Relaxed structures from a DFT study of the ligand transfer F* + In(CH3)3 → CH3* + InF(CH3)2, which hands CH3 to a top Al atom (originally bonded to 2 O and 2 F) on fluorinated α-Al2O3(0001), with 10.2 F per nm²

They can include metastable forms and reference structures, such as a clean host or a free molecule. Learned potentials proposed many of the starting structures, and made any amorphous part.

A slab (Al56C3F28H9InO70), relaxed in r2SCAN+rVV10 with the first 42 atoms held:
167
Lattice="12.5758 0 0 -6.2879 10.891 0 0 0 27.5" pbc="T T F"
F 8.126 1.446 6.001
F 3.639 3.002 6.001
F -0.848 4.56 6
F 7.23 6.113 6.001
F 2.74 7.672 6
F -1.755 9.225 6
F 6.331 10.783 6
Al 0.031 0.167 7.603
Al 8.114 1.724 7.604
Al 3.624 3.28 7.603
Al -0.867 4.836 7.604
Al 7.217 6.391 7.604
Al 2.726 7.947 7.604
Al -1.766 9.503 7.603
F 8.436 0.029 8.319
F 3.944 1.584 8.319
F -0.547 3.14 8.318
F 7.538 4.697 8.318
F 3.046 6.253 8.318
F -1.445 7.808 8.318
F 6.639 9.364 8.318
O 11.106 0.622 8.385
O 1.325 1.072 8.357
O 6.614 2.178 8.385
O 9.409 2.628 8.357
O 2.123 3.734 8.385
O 4.918 4.184 8.357
O -2.368 5.29 8.385
O 0.427 5.74 8.357
O 5.716 6.846 8.385
O -4.065 7.295 8.357
O 1.225 8.402 8.385
O 4.02 8.852 8.357
O -3.267 9.957 8.384
O -0.472 10.407 8.357
Al 5.508 1.033 9.221
Al 1.017 2.589 9.221
Al 9.102 4.145 9.221
Al 4.61 5.701 9.221
Al 0.118 7.257 9.221
Al -4.372 8.813 9.221
Al 3.712 10.369 9.221
Al 2.663 0.47 9.542
Al 10.747 2.026 9.542
Al 6.255 3.582 9.543
Al 1.764 5.138 9.542
Al -2.727 6.693 9.542
Al 5.358 8.249 9.542
Al 0.866 9.805 9.542
O 4.289 0.11 10.468
O 6.813 0.526 10.488
O 9.61 0.9 10.467
O -0.203 1.666 10.468
O 2.322 2.082 10.487
O 5.118 2.456 10.467
O 7.882 3.222 10.468
O 10.406 3.637 10.488
O 0.627 4.011 10.467
O 3.39 4.778 10.468
O 5.915 5.193 10.488
O 8.712 5.567 10.467
O -1.101 6.334 10.468
O 1.423 6.749 10.488
O 4.221 7.124 10.467
O 6.984 7.89 10.468
O -3.068 8.305 10.488
O -0.271 8.679 10.467
O 2.492 9.446 10.468
O 5.016 9.861 10.488
O -4.762 10.235 10.467
Al 0.015 0.01 11.294
Al 8.099 1.566 11.294
Al 3.608 3.122 11.296
Al -0.884 4.678 11.296
Al 7.201 6.233 11.296
Al 2.709 7.789 11.295
Al -1.782 9.345 11.296
Al 5.375 1.031 11.82
Al 0.885 2.586 11.82
Al 8.968 4.143 11.821
Al 4.477 5.698 11.821
Al -0.015 7.253 11.821
Al -4.505 8.809 11.821
Al 3.579 10.366 11.819
O 11.152 0.515 12.629
O 1.102 0.93 12.648
O 6.661 2.071 12.627
O 9.186 2.485 12.648
O 2.17 3.627 12.628
O 4.695 4.042 12.649
O -2.321 5.182 12.629
O 0.204 5.597 12.649
O 5.763 6.738 12.629
O 8.288 7.153 12.649
O 1.272 8.294 12.628
O 6.56 9.475 12.65
O -3.219 9.85 12.629
O -0.695 10.265 12.649
O 8.356 0.139 12.653
O 3.864 1.695 12.651
O -0.626 3.252 12.65
O 7.457 4.807 12.652
O 2.966 6.363 12.651
O -1.525 7.919 12.652
O 3.797 8.71 12.65
Al 2.729 0.57 13.582
Al 10.814 2.129 13.577
Al 6.319 3.683 13.582
Al 1.829 5.237 13.581
Al -2.662 6.794 13.582
Al 5.425 8.348 13.578
Al 0.927 9.905 13.579
Al 12.463 0.008 13.887
Al 7.963 1.564 13.887
Al 3.475 3.118 13.891
Al -1.016 4.675 13.891
Al 7.069 6.229 13.892
Al 2.577 7.782 13.888
Al -1.915 9.341 13.892
O 6.859 0.421 14.734
O 2.366 1.978 14.733
O 10.451 3.532 14.733
O 5.959 5.09 14.735
O 1.468 6.644 14.733
O -3.024 8.201 14.735
O 5.066 9.757 14.732
F 9.532 1.014 14.802
O -0.424 1.522 14.761
F 5.043 2.57 14.799
O 7.661 3.078 14.76
F 0.55 4.124 14.803
O 3.17 4.635 14.76
F 8.635 5.681 14.803
O -1.321 6.19 14.762
F 4.144 7.238 14.801
O 6.763 7.747 14.761
F -0.347 8.793 14.802
O 2.269 9.299 14.762
F -4.838 10.349 14.8
O -2.218 10.858 14.763
Al 5.36 0.874 15.522
Al 0.867 2.428 15.521
Al 8.952 3.984 15.52
Al 4.459 5.542 15.522
Al -0.03 7.096 15.521
Al -4.523 8.653 15.522
Al 3.562 10.214 15.486
F 5.344 1.171 17.121
F 0.854 2.698 17.124
F 8.928 4.256 17.123
F 4.432 5.822 17.123
F -0.04 7.371 17.123
F -4.544 8.938 17.122
F 3.544 10.514 17.094
H 1.18 9.192 18.912
H 9.841 2.272 19.044
H 5.815 9.105 18.954
H 4.514 7.92 19.206
H 7.094 0.005 19.253
H 11.514 1.73 19.297
C 4.958 8.844 19.58
C 1.387 10.032 19.578
In 3.516 10.471 19.601
C 10.488 1.641 19.657
H 5.34 8.648 20.583
H 1.036 9.748 20.572
H 10.455 2.037 20.674

A slab (Al56C3F28H9InO70), relaxed in r2SCAN+rVV10 with the first 42 atoms held:
167
Lattice="12.5758 0 0 -6.2879 10.891 0 0 0 27.5" pbc="T T F"
F 8.126 1.446 6.001
F 3.639 3.002 6.001
F -0.848 4.56 6
F 7.23 6.113 6.001
F 2.74 7.672 6
F -1.755 9.225 6
F 6.331 10.783 6
Al 0.031 0.167 7.603
Al 8.114 1.724 7.604
Al 3.624 3.28 7.603
Al -0.867 4.836 7.604
Al 7.217 6.391 7.604
Al 2.726 7.947 7.604
Al -1.766 9.503 7.603
F 8.436 0.029 8.319
F 3.944 1.584 8.319
F -0.547 3.14 8.318
F 7.538 4.697 8.318
F 3.046 6.253 8.318
F -1.445 7.808 8.318
F 6.639 9.364 8.318
O 11.106 0.622 8.385
O 1.325 1.072 8.357
O 6.614 2.178 8.385
O 9.409 2.628 8.357
O 2.123 3.734 8.385
O 4.918 4.184 8.357
O -2.368 5.29 8.385
O 0.427 5.74 8.357
O 5.716 6.846 8.385
O -4.065 7.295 8.357
O 1.225 8.402 8.385
O 4.02 8.852 8.357
O -3.267 9.957 8.384
O -0.472 10.407 8.357
Al 5.508 1.033 9.221
Al 1.017 2.589 9.221
Al 9.102 4.145 9.221
Al 4.61 5.701 9.221
Al 0.118 7.257 9.221
Al -4.372 8.813 9.221
Al 3.712 10.369 9.221
Al 2.665 0.472 9.545
Al 10.743 2.023 9.546
Al 6.255 3.58 9.545
Al 1.766 5.136 9.538
Al -2.729 6.692 9.543
Al 5.36 8.251 9.54
Al 0.865 9.808 9.543
O 4.29 0.105 10.47
O 6.814 0.52 10.492
O 9.606 0.898 10.474
O -0.202 1.663 10.471
O 2.321 2.084 10.486
O 5.12 2.453 10.464
O 7.882 3.221 10.471
O 10.406 3.633 10.486
O 0.627 4.012 10.466
O 3.385 4.785 10.453
O 5.919 5.2 10.478
O 8.712 5.567 10.47
O -1.102 6.331 10.468
O 1.421 6.75 10.488
O 4.223 7.128 10.463
O 6.986 7.891 10.468
O -3.066 8.305 10.491
O -0.27 8.677 10.468
O 2.492 9.445 10.47
O 5.018 9.861 10.489
O -4.76 10.235 10.469
Al 0.017 0.01 11.297
Al 8.091 1.567 11.318
Al 3.613 3.13 11.296
Al -0.886 4.671 11.286
Al 7.201 6.23 11.294
Al 2.711 7.79 11.286
Al -1.779 9.346 11.294
Al 5.375 1.032 11.836
Al 0.894 2.577 11.821
Al 8.952 4.132 11.829
Al 4.484 5.705 11.806
Al -0.012 7.251 11.813
Al -4.504 8.813 11.82
Al 3.576 10.369 11.82
O 11.152 0.51 12.635
O 3.857 1.693 12.633
O 6.674 2.058 12.627
O -0.626 3.242 12.65
O 2.171 3.621 12.628
O 4.686 4.073 12.602
O -2.324 5.173 12.626
O 2.968 6.368 12.635
O 5.766 6.749 12.624
O 8.29 7.154 12.65
O 1.269 8.29 12.634
O -3.219 9.847 12.64
O 8.359 0.133 12.674
O 1.107 0.925 12.661
O 9.185 2.481 12.659
O 7.445 4.803 12.663
O 0.203 5.595 12.652
O -1.521 7.909 12.656
O 3.798 8.713 12.651
O 6.563 9.475 12.657
O -0.694 10.252 12.659
Al 1.849 5.222 13.549
Al 2.766 0.58 13.605
Al 10.8 2.118 13.573
Al 6.277 3.667 13.621
Al -2.667 6.784 13.562
Al 5.425 8.35 13.579
Al 0.935 9.907 13.584
Al 12.467 0.01 13.888
Al 7.911 1.549 13.935
Al 3.512 3.112 13.899
Al -1.017 4.65 13.873
Al 7.066 6.229 13.883
Al 2.592 7.778 13.87
Al -1.917 9.345 13.886
F 5.077 2.714 14.629
O 2.372 1.981 14.736
O 10.458 3.522 14.736
O 3.162 4.64 14.749
O 1.496 6.625 14.722
O -3.005 8.182 14.74
O 5.065 9.759 14.742
O 6.85 0.375 14.785
F 9.523 1 14.837
O -0.427 1.518 14.769
O 7.673 3.085 14.777
F 0.543 4.125 14.809
O 5.969 5.125 14.752
F 8.641 5.686 14.803
O -1.338 6.157 14.764
F 4.149 7.237 14.794
O 6.771 7.752 14.764
F -0.344 8.717 14.826
O 2.267 9.269 14.775
F -4.848 10.343 14.837
O -2.21 10.836 14.797
Al -0.016 7.041 15.429
Al 0.872 2.436 15.499
Al 8.959 3.993 15.503
Al 4.455 5.527 15.513
Al -4.508 8.656 15.492
Al 3.553 10.201 15.496
Al 5.415 0.485 15.894
F 5.253 1.834 16.861
F 0.832 2.707 17.112
F 9.016 4.308 17.11
F 4.372 5.86 17.113
F 0.034 7.065 17.105
F -4.439 8.88 17.118
F 3.468 10.371 17.127
H -1.484 9.229 17.155
H 0.315 9.629 17.278
C -0.717 9.981 17.348
H -0.911 10.566 18.25
H -2.444 6.456 18.748
H 2.172 8.831 18.822
H -3.091 8.094 18.981
In -0.403 8.133 19.111
C -2.367 7.367 19.345
C 1.608 8.489 19.689
H 2.052 7.572 20.074
H -2.572 7.128 20.386
H 1.645 9.257 20.461

A slab (Al56C3F28H9InO70), relaxed in r2SCAN+rVV10 with the first 42 atoms held:
167
Lattice="12.5758 0 0 -6.2879 10.891 0 0 0 27.5" pbc="T T F"
F 8.126 1.446 6.001
F 3.639 3.002 6.001
F -0.848 4.56 6
F 7.23 6.113 6.001
F 2.74 7.672 6
F -1.755 9.225 6
F 6.331 10.783 6
Al 0.031 0.167 7.603
Al 8.114 1.724 7.604
Al 3.624 3.28 7.603
Al -0.867 4.836 7.604
Al 7.217 6.391 7.604
Al 2.726 7.947 7.604
Al -1.766 9.503 7.603
F 8.436 0.029 8.319
F 3.944 1.584 8.319
F -0.547 3.14 8.318
F 7.538 4.697 8.318
F 3.046 6.253 8.318
F -1.445 7.808 8.318
F 6.639 9.364 8.318
O 11.106 0.622 8.385
O 1.325 1.072 8.357
O 6.614 2.178 8.385
O 9.409 2.628 8.357
O 2.123 3.734 8.385
O 4.918 4.184 8.357
O -2.368 5.29 8.385
O 0.427 5.74 8.357
O 5.716 6.846 8.385
O -4.065 7.295 8.357
O 1.225 8.402 8.385
O 4.02 8.852 8.357
O -3.267 9.957 8.384
O -0.472 10.407 8.357
Al 5.508 1.033 9.221
Al 1.017 2.589 9.221
Al 9.102 4.145 9.221
Al 4.61 5.701 9.221
Al 0.118 7.257 9.221
Al -4.372 8.813 9.221
Al 3.712 10.369 9.221
Al 2.665 0.472 9.543
Al 10.744 2.024 9.546
Al 6.255 3.58 9.543
Al 1.764 5.137 9.539
Al -2.728 6.692 9.543
Al 5.359 8.25 9.541
Al 0.866 9.807 9.543
O 4.29 0.105 10.468
O 6.815 0.52 10.489
O 9.608 0.898 10.473
O -0.203 1.663 10.472
O 2.32 2.084 10.484
O 5.12 2.454 10.461
O 7.882 3.222 10.47
O 10.405 3.634 10.488
O 0.625 4.011 10.466
O 3.384 4.787 10.452
O 5.919 5.201 10.478
O 8.713 5.567 10.47
O -1.102 6.331 10.469
O 1.421 6.749 10.489
O 4.221 7.129 10.466
O 6.987 7.891 10.47
O -3.067 8.305 10.491
O -0.27 8.677 10.467
O 2.494 9.444 10.471
O 5.018 9.861 10.49
O -4.76 10.235 10.47
Al 0.018 0.01 11.296
Al 8.092 1.566 11.312
Al 3.612 3.131 11.288
Al -0.887 4.672 11.29
Al 7.202 6.23 11.294
Al 2.709 7.79 11.293
Al -1.777 9.346 11.294
Al 5.373 1.03 11.832
Al 0.89 2.58 11.821
Al 8.954 4.134 11.828
Al 4.481 5.707 11.807
Al -0.012 7.25 11.816
Al -4.5 8.812 11.82
Al 3.578 10.367 11.822
O 11.152 0.511 12.636
O 3.854 1.696 12.625
O 6.67 2.055 12.623
O 2.165 3.626 12.626
O 4.684 4.072 12.598
O -2.327 5.175 12.632
O 0.2 5.592 12.65
O 2.971 6.368 12.643
O 5.764 6.749 12.627
O 1.275 8.289 12.629
O -3.217 9.85 12.639
O 8.358 0.131 12.668
O 1.106 0.928 12.66
O 9.184 2.481 12.657
O -0.628 3.245 12.656
O 7.447 4.803 12.661
O 8.291 7.152 12.654
O -1.522 7.914 12.651
O 3.802 8.709 12.658
O 6.566 9.477 12.657
O -0.692 10.256 12.655
Al 2.767 0.581 13.597
Al 10.799 2.121 13.576
Al 6.274 3.663 13.61
Al 1.837 5.23 13.556
Al -2.657 6.79 13.57
Al 5.431 8.354 13.576
Al 0.936 9.894 13.582
Al 12.469 0.012 13.888
Al 7.916 1.544 13.92
Al 3.501 3.118 13.882
Al -1.017 4.662 13.883
Al 7.069 6.229 13.882
Al 2.586 7.772 13.885
Al -1.913 9.345 13.887
F 5.059 2.714 14.626
O 2.378 1.981 14.734
O 10.455 3.528 14.744
O 3.152 4.638 14.747
O 5.969 5.119 14.742
O 1.475 6.63 14.72
O -3.011 8.19 14.736
O 5.07 9.757 14.744
O 6.866 0.367 14.782
F 9.526 1.007 14.822
O -0.43 1.519 14.773
O 7.66 3.074 14.766
F 0.537 4.117 14.829
F 8.634 5.679 14.826
O -1.33 6.173 14.762
F 4.137 7.221 14.843
O 6.768 7.75 14.764
F -0.343 8.747 14.809
O 2.276 9.273 14.773
F -4.842 10.348 14.828
O -2.199 10.852 14.788
Al 0.876 2.429 15.496
Al 8.945 3.983 15.491
Al 4.454 5.513 15.501
Al -0.022 7.061 15.496
Al -4.511 8.659 15.497
Al 3.557 10.208 15.493
Al 5.447 0.426 15.877
F 5.512 1.928 16.782
F 0.905 2.629 17.123
F 8.902 4.178 17.122
F 4.442 5.637 17.139
F 0.007 7.191 17.126
F -4.488 8.908 17.117
F 3.491 10.453 17.115
H -1.394 9.185 17.3
C -0.88 10.137 17.459
H 0.1 9.872 17.868
H -1.477 10.572 18.284
H 8.088 0.771 18.498
H 8.253 2.526 18.743
H 3.494 3.331 18.792
H 3.03 1.628 18.965
In 5.695 1.875 18.954
C 7.781 1.615 19.115
C 3.689 2.409 19.342
H 8.08 1.442 20.147
H 3.507 2.569 20.402

A slab (Al56CF27H3O70), relaxed in r2SCAN+rVV10 with the first 42 atoms held:
157
Lattice="12.5758 0 0 -6.2879 10.891 0 0 0 27.5" pbc="T T F"
F 8.126 1.446 6.001
F 3.639 3.002 6.001
F -0.848 4.56 6
F 7.23 6.113 6.001
F 2.74 7.672 6
F -1.755 9.225 6
F 6.331 10.783 6
Al 0.031 0.167 7.603
Al 8.114 1.724 7.604
Al 3.624 3.28 7.603
Al -0.867 4.836 7.604
Al 7.217 6.391 7.604
Al 2.726 7.947 7.604
Al -1.766 9.503 7.603
F 8.436 0.029 8.319
F 3.944 1.584 8.319
F -0.547 3.14 8.318
F 7.538 4.697 8.318
F 3.046 6.253 8.318
F -1.445 7.808 8.318
F 6.639 9.364 8.318
O 11.106 0.622 8.385
O 1.325 1.072 8.357
O 6.614 2.178 8.385
O 9.409 2.628 8.357
O 2.123 3.734 8.385
O 4.918 4.184 8.357
O -2.368 5.29 8.385
O 0.427 5.74 8.357
O 5.716 6.846 8.385
O -4.065 7.295 8.357
O 1.225 8.402 8.385
O 4.02 8.852 8.357
O -3.267 9.957 8.384
O -0.472 10.407 8.357
Al 5.508 1.033 9.221
Al 1.017 2.589 9.221
Al 9.102 4.145 9.221
Al 4.61 5.701 9.221
Al 0.118 7.257 9.221
Al -4.372 8.813 9.221
Al 3.712 10.369 9.221
Al 2.663 0.47 9.542
Al 10.747 2.026 9.542
Al 6.256 3.581 9.543
Al 1.764 5.137 9.542
Al -2.727 6.693 9.543
Al 5.357 8.249 9.542
Al 0.866 9.805 9.542
O 4.288 0.11 10.466
O 6.814 0.525 10.486
O 9.61 0.9 10.467
O -0.203 1.666 10.468
O 2.321 2.082 10.487
O 5.119 2.456 10.466
O 7.882 3.223 10.467
O 10.406 3.637 10.488
O 0.627 4.012 10.467
O 3.39 4.779 10.467
O 5.915 5.194 10.488
O 8.712 5.567 10.468
O -1.101 6.333 10.468
O 1.423 6.749 10.489
O 4.22 7.124 10.468
O 6.984 7.889 10.469
O -3.068 8.304 10.487
O -0.271 8.678 10.466
O 2.493 9.445 10.468
O 5.017 9.861 10.488
O -4.763 10.235 10.466
Al 0.015 0.01 11.295
Al 8.098 1.566 11.297
Al 3.608 3.122 11.295
Al -0.884 4.677 11.295
Al 7.201 6.232 11.296
Al 2.709 7.79 11.295
Al -1.781 9.346 11.294
Al 5.376 1.03 11.822
Al 0.886 2.586 11.821
Al 8.966 4.141 11.822
Al 4.477 5.699 11.82
Al -0.014 7.254 11.82
Al -4.505 8.809 11.82
Al 3.579 10.366 11.82
O 11.153 0.515 12.629
O 3.863 1.698 12.644
O 6.664 2.071 12.623
O 2.169 3.627 12.629
O 4.694 4.045 12.646
O -2.323 5.182 12.63
O 5.762 6.74 12.631
O 1.272 8.294 12.629
O -3.22 9.849 12.626
O -0.695 10.263 12.643
O 8.357 0.139 12.65
O 1.103 0.929 12.65
O 9.187 2.486 12.65
O -0.627 3.251 12.653
O 7.455 4.806 12.655
O 0.203 5.597 12.651
O 2.967 6.364 12.653
O 8.288 7.152 12.651
O -1.524 7.918 12.651
O 3.797 8.709 12.651
O 6.56 9.475 12.652
Al 2.737 0.572 13.58
Al 10.81 2.126 13.578
Al 6.313 3.676 13.587
Al 1.831 5.236 13.578
Al -2.661 6.796 13.578
Al 5.423 8.351 13.58
Al 0.928 9.909 13.58
Al 12.46 0.007 13.889
Al 7.958 1.558 13.892
Al 3.482 3.116 13.89
Al -1.016 4.674 13.89
Al 7.068 6.228 13.89
Al 2.576 7.786 13.889
Al -1.913 9.348 13.888
O 6.852 0.418 14.729
O 2.369 1.978 14.732
O 10.452 3.533 14.736
O 5.96 5.092 14.737
O 1.468 6.644 14.735
O -3.02 8.201 14.732
O 5.062 9.757 14.736
F 9.532 1.014 14.803
O -0.425 1.522 14.763
F 5.047 2.583 14.781
O 7.66 3.076 14.763
F 0.548 4.123 14.812
O 3.167 4.633 14.761
F 8.634 5.68 14.811
O -1.323 6.189 14.764
F 4.141 7.235 14.812
O 6.763 7.746 14.764
F -0.348 8.792 14.802
O 2.27 9.299 14.763
F -4.843 10.349 14.808
O -2.217 10.861 14.754
Al 0.87 2.427 15.511
Al 8.95 3.984 15.512
Al 4.458 5.539 15.513
Al -0.032 7.101 15.511
Al -4.52 8.657 15.512
Al 3.56 10.212 15.511
Al 5.362 0.854 15.59
F 0.876 2.672 17.122
F 8.919 4.226 17.123
F 4.443 5.775 17.125
F -0.052 7.384 17.116
F -4.523 8.93 17.118
F 3.53 10.486 17.117
C 5.339 1.155 17.478
H 4.386 1.573 17.812
H 6.128 1.845 17.79
H 5.491 0.227 18.034
